First-principles data

| Crystal | Case | Functional | Remark | Harmonic wavenumber [cm-1] |
|---|---|---|---|---|
| amorphous SiO₂ surface carrying 2.1 × 10¹⁴ OSi(CH3)3/cm² and 2.1 × 10¹⁴ OH/cm² | band of the symmetric Si-O stretch of OH bonded to Si (mixed with the bend of OH bonded to Si; one mode per cell), lateral cell size 1.5 nm² | rev-vdW-DF2 | such values missed their lab check in r2SCAN+rVV10; one small patch, and a learned potential made the glass | 932 |